Task: estimate the EAM (force field) result for Heusler TaNi₂Al.
Answer: aggregate compressional wave velocity V_P 4.098 km/s, v_t (polycrystal) 1.690 km/s and Debye temperature from elastic constants 237.9 K
Measurements on it find a Debye temperature of 299 K (Heusler).

Q: What does SevenNet-l3i5 (machine-learned potential) give for Co₈N [Fm-3m]?
A: The aggregate compressional wave velocity V_P is 5.487 km/s, the v_t (polycrystal) is 2.709 km/s and the Debye temperature from elastic constants is 414.4 K.

Q: What does r²SCAN give for FeCoRuGe [P3m1] ((3,3) superlattice)?
A: The aggregate compressional wave velocity V_P is 6.107 km/s, the v_t (polycrystal) is 3.223 km/s and the Debye temperature from elastic constants is 462.3 K.

Task: estimate the PET-OMat-S (machine-learned potential) result for inverse Heusler Fe₂NiGa.
Answer: aggregate compressional wave velocity V_P 5.606 km/s, v_t (polycrystal) 2.972 km/s and Debye temperature from elastic constants 433.7 K

Q: What does r²SCAN give for TiRhCu₄ [F-43m]?
A: The aggregate compressional wave velocity V_P is 5.502 km/s, the v_t (polycrystal) is 2.689 km/s and the Debye temperature from elastic constants is 387.5 K.

Task: estimate the MACE-MPA-0 (machine-learned potential) result for rock-salt InSb [Fm-3m].
Answer: aggregate compressional wave velocity V_P 3.194 km/s, v_t (polycrystal) 1.623 km/s and Debye temperature from elastic constants 177.1 K
Experiment gives InSb (F-43m) a longitudinal speed of sound of 3.59 km/s (293 K) and a transverse speed of sound of 1.91 km/s (293 K). Experiment gives InSb (zincblende, F-43m) a Debye temperature of 203 K (300 K).

Q: What does DFT-LDA give for Mg2C [Fm-3m]?
A: The aggregate compressional wave velocity V_P is 9.219 km/s, the v_t (polycrystal) is 5.858 km/s and the Debye temperature from elastic constants is 819.5 K.

Task: estimate the vdW-DF3-opt2 result for zinc-blende HgSe [F-43m].
Answer: aggregate compressional wave velocity V_P 2.845 km/s, v_t (polycrystal) 1.240 km/s and Debye temperature from elastic constants 134.4 K
Experimentally, it has a Debye temperature of 151 K.